Simulation summary

With RPA on RPBE's orbitals, for r2SCAN+rVV10's lowest face, we obtain for Ho3TlC in Pm-3m a RPA surface energy of 1.41 J/m2. With RPA on RPBE's orbitals, for r2SCAN's lowest face, we obtain for Li3Al2 in R-3m a RPA surface energy of 0.73 J/m2. With RPA on RPBE's orbitals, for r2SCAN's lowest face, we obtain for TiMoC2 in R-3m a RPA surface energy of 1.77 J/m2. Calculations on Ho3PbN in Pm-3m with RPA on RPBE's orbitals, for r2SCAN's lowest face yield a RPA surface energy of 1.10 J/m2. Calculations on Y2CoAl4Ge2 in I4/mmm with RPA on RPBE's orbitals, for r2SCAN's lowest face yield a RPA surface energy of 1.17 J/m2. Calculations on Sr2GaSbO6 in I4/m with RPA on RPBE's orbitals, for r2SCAN+rVV10's lowest face yield a RPA surface energy of 1.40 J/m2. With RPA on RPBE's orbitals, for r2SCAN's lowest face, we obtain for HfTiC2 in R-3m a RPA surface energy of 2.03 J/m2. With RPA on RPBE's orbitals, for r2SCAN+rVV10's lowest face, we obtain for Hf2GaSb3 in P-4m2 a RPA surface energy of 1.05 J/m2. Calculations on PdAl in P213 with RPA on RPBE's orbitals, for r2SCAN's lowest face yield a RPA surface energy of 1.74 J/m2. Calculations on Ca2ScPt7As3 in I-4m2 with RPA on RPBE's orbitals, for r2SCAN+rVV10's lowest face yield a RPA surface energy of 1.22 J/m2. With RPA on RPBE's orbitals, for r2SCAN's lowest face, we obtain for YAuO2 in R-3m a RPA surface energy of 0.86 J/m2. Calculations on ZrTiN2 in R-3m with RPA on RPBE's orbitals, for r2SCAN's lowest face yield a RPA surface energy of 1.75 J/m2. With RPA on RPBE's orbitals, for r2SCAN+rVV10's lowest face, we obtain for Na2TiTeO6 in R3 a RPA surface energy of 0.45 J/m2. Calculations on HfIn in P4/mmm with RPA on RPBE's orbitals, for r2SCAN+rVV10's lowest face yield a RPA surface energy of 1.49 J/m2. Calculations on LiSiB in F-43m with RPA on RPBE's orbitals, for r2SCAN+rVV10's lowest face yield a RPA surface energy of 1.88 J/m2. Calculations on β-dimolybdenum nitride with RPA on RPBE's orbitals, for r2SCAN's lowest face yield a RPA surface energy of 2.17 J/m2. With RPA on RPBE's orbitals, for r2SCAN's lowest face, we obtain for V2C in P-3m1 a RPA surface energy of 2.75 J/m2. Calculations on Zr2AuSb3 in P-4m2 with RPA on RPBE's orbitals, for r2SCAN's lowest face yield a RPA surface energy of 0.94 J/m2. Calculations on ThNi2Si2 in I4/mmm with RPA on RPBE's orbitals, for r2SCAN's lowest face yield a RPA surface energy of 1.77 J/m2. With RPA on RPBE's orbitals, for r2SCAN's lowest face, we obtain for cubic zinc sulfide a RPA surface energy of 0.61 J/m2. Calculations on PbPo in Fm-3m with RPA on RPBE's orbitals, for r2SCAN's lowest face yield a RPA surface energy of 0.35 J/m2. Calculations on YAu2 in I4/mmm with RPA on RPBE's orbitals, for r2SCAN's lowest face yield a RPA surface energy of 1.27 J/m2. With RPA on RPBE's orbitals, for r2SCAN's lowest face, we obtain for LaIr5 in P6/mmm a RPA surface energy of 2.04 J/m2. With RPA on RPBE's orbitals, for r2SCAN's lowest face, we obtain for CrB-type YGe a RPA surface energy of 1.19 J/m2. Calculations on Hf2InC MAX phase in P63/mmc with RPA on RPBE's orbitals, for r2SCAN's lowest face yield a RPA surface energy of 1.96 J/m2. With RPA on RPBE's orbitals, for r2SCAN's lowest face, we obtain for HfAu in P4/nmm a RPA surface energy of 1.77 J/m2. Calculations on fluorite calcium fluoride with RPA on RPBE's orbitals, for r2SCAN's lowest face yield a RPA surface energy of 0.48 J/m2. With RPA on RPBE's orbitals, for r2SCAN+rVV10's lowest face, we obtain for YAu in Cmcm a RPA surface energy of 1.26 J/m2. Calculations on ZrTa2C in Cmmm with RPA on RPBE's orbitals, for r2SCAN+rVV10's lowest face yield a RPA surface energy of 2.55 J/m2. With RPA on RPBE's orbitals, for r2SCAN+rVV10's lowest face, we obtain for B1 hafnium nitride a RPA surface energy of 1.94 J/m2. Calculations on Zr3NbO in Pm-3m with RPA on RPBE's orbitals, for r2SCAN+rVV10's lowest face yield a RPA surface energy of 1.92 J/m2. With RPA on RPBE's orbitals, for r2SCAN's lowest face, we obtain for Cu2TiAl in Fm-3m a RPA surface energy of 2.08 J/m2.